DFT results

Q: What does r2SCAN give for tetragonal TiAlC2 (No. 123)?
A: The Θ_D (elastic) is 829.0 K.